We ran r²SCAN on SrBiO2(NO3) (space group Cm) and found that its shear modulus G is 22.9 GPa, its Young's modulus is 59.3 GPa, its Poisson's ratio is 0.29, its calculated density is 5.41 g/cm³, its bulk modulus B is 46.8 GPa and its universal elastic anisotropy (AU) is 0.70.
When CrPd6Au2 (space group P42/mnm) is calculated with r²SCAN, the V/N is 15.4 Å³/atom.